DFT-r2SCAN gives Y₂Zn₅Al₃ [Ibam, orthorhombic] a calculated energy band gap of 0.0 eV.
DFT-HSE06 gives Sr2ZnO2BrCl [I4mm] a calculated minimum direct band gap of 4.91 eV and a bandgap calculated with spin–orbit coupling (SOC) of 3.25 eV.